[rev-vdW-DF2] Pt in place of one Ti atom 0.2 Å below the Si/Ti-terminated Ti5Si3(0001) surface (remark: this method missed its lab check on pure metals): E_sub (Pt replacing Ti, solid Pt and Ti as references) = -0.98 eV, seg. energy (ref. like site at depth 5.1 Å, negative favors this site) = -1.30 eV
[optB88-vdW//rev-vdW-DF2] SiH3 adsorbed on a PtSi(011) slab (axes b < a < c), Si-terminated and precovered with 15.8 Si per nm², cell cross-section 1.58 nm^2 (remark: the same calculation in rev-vdW-DF2 missed its lab check on clean surfaces; the surface itself rearranges; the layer rearranges into a lower form than its reference; the search may have missed a lower arrangement of the layer): ΔE_form (ref. SiH4(g) and H2(g)) = -1.02 eV, change in E_ads with respect to the pristine surface (positive = less strongly bound) = -0.11 eV
[PBEsol on HSE06 geometries] monoclinic zirconia (P2_1/c), Nb–Hf defect pair (NbZr–HfZr), charge -1, spin 1, about C1 symmetry, nucleus: Nb with 7 O at 2.11 to 2.28 Å, part of the defect and with the most spin: net unpaired spin inside the atomic Voronoi polyhedron = 1.246 electrons
[RPBE ΔSCF on r2SCAN+rVV10 geometries] Si-terminated bare CoSi2(111) surface (outermost trilayer Si-Co-Si), N atom (bonded to 2 C and Si, and to Si of the surface) of intact adsorbed SiH3(NMe2), coverage 0.91 × 10¹⁴ cm⁻² (remark: not checked against measurements; at best metastable, as a reacted form is lower): core-level N 1s binding-energy shift (relative to N bonded to 2 C and Si in gaseous SiH3(NMe2), after adding the adsorbate-free surface's work function) = 0.65 eV
[RPBE//rev-vdW-DF2] SiH3SiH2* dissociation to SiH3* and SiH2* on the Si-terminated Mo3Si(110) surface at a precoverage of 4.4 Cl nm⁻², cell cross-section 1.35 nm^2 (remark: not checked against measurements; the layer rearranges into a higher form than its reference, and a lower one may exist; an adsorbate has partly split; an adsorbed state may be short-lived): reaction energy E_rxn, non-interacting separate adsorbates = -0.44 eV
[one-shot HSE06 on r2SCAN+rVV10 orbitals and geometries] vacuum-separated Hf0.5Zr0.5O2 (100) slab containing 6 cation planes and constructed from the non-centrosymmetric orthorhombic structure (space group Pca2_1), polarization along the c axis, alternating Hf/Zr layers, coverage of 4 H2O per 26 Å² on each surface (remark: the same calculation in r2SCAN+rVV10 missed its lab check; the bare film is only metastable): E_ads per H2O on the clean slab (negative if exothermic) = -0.857 eV
[r2SCAN + Landauer transport] Mg segregated at the fcc Ir Σ5 (310)[001] symmetric tilt GB, on Ir sites, solute coverage 4.28 atoms/nm² (remark: this method missed its lab check on pure metals' clean boundaries; the solute changed the boundary's structure; may not be converged): excess specific resistance relative to the clean boundary = -0.051 fΩ m², RA = 0.738 fΩ m², average electron reflection coefficient = 60.1 %, Landauer conductance per unit area = 0.8147 ×10¹⁵ S/m²
[r2SCAN] excess bromine atom in a-Ta36Si14N50, in one cell, at the most stable site, with nearby atoms Ta 2.63, Si 2.69, N 2.70, N 2.72, N 2.80, N 2.81, Ta 2.84, Ta 2.87, N 2.88, N 2.93, Ta 3.09 Å away (remark: a learned potential made the glass): Bader charge on Br = -0.56 e, approximate partial atomic volume of bromine = 14.7 Å3, largest single-atom displacement in the host matrix (species: Ta) = 0.80 Å
[rev-vdW-DF2] bilayer of H-MoSeTe (Se-Mo-Te from the bottom) on H-MoSeTe (Te-Mo-Se from the bottom) in AbA BaB stacking, stacking written from the bottom layer up, anion sites capitalized (remark: not checked against measurements): valence band maximum with respect to the top-surface vacuum level = -4.421 eV, CB edge position vs. top vacuum level = -3.761 eV
[r2SCAN] Mg-doped InAlP2 (P-4m2, 3.12% of In sites substituted, 3.4×10²⁰ cm⁻³), ordered alloy, periodically repeated neutral dopants, lattice constants fixed at the undoped r2SCAN values, no SOC (remark: the same calculation in HSE06 missed its lab check): c-axis optical effective mass of the pure host with the Fermi level rigidly shifted to give the same hole density = 0.715 m_e, optical mass m*_opt normal to c (undoped host, rigid bands, same hole concentration) = 0.541 m_e
[RPBE-D3//r2SCAN+rVV10] Ta(NMe2)5 adsorbed on bare β-Si3N4(0001), adsorbed without dissociation, 0.67/nm² (remark: not checked against measurements; the surface is metastable, as it has a lower form; at best metastable, as a reacted form is lower in r2SCAN+rVV10): E_slab+ads − E_slab − E_ads,free = -3.23 eV
[HSE06] periclase (magnesium oxide), Ti–N defect pair (TiMg–NO), charge -1, spin 1, about C2 symmetry, nucleus: Mg with 1 N at 2.07 Å and 5 O at 2.13 to 2.15 Å, 2.93 Å from the atom with the most spin, mean of 2 alike: magnesium-25 quadrupole coupling constant eQV_zz/h = -8.79 MHz, EFG asymmetry parameter η = 0.04, net unpaired spin inside the atomic Voronoi polyhedron = 0.007 electrons, atomic d spin population ρd (PAW sphere) = 0.001 electrons